DFT results

r2SCAN with HSE06 band edges gives La on Ti's site in cubic SrTiO3 [Pm-3m] (remark: The perfect crystal gains by a distortion that a defect or a carrier set off in another calculation, so it is probably unstable at 0 K, and these numbers are for the undistorted form) a ZPL energy for electron capture by the 0 charge state of 2.64 eV, a structural relaxation energy after a defect of charge 0 captures an electron of 1.35 eV, a mean phonon energy of the q → q − 1 electron-capture transition with q = 0 of 63 meV, a lower limit on the Huang–Rhys factor for electron capture by a center of charge 0 of 21.5, a classical barrier for electron capture by multiphonon emission at a center of charge 0 of 0.31 eV and a peak emission energy E_em for electron capture at charge 0 (if radiative) of 1.29 eV.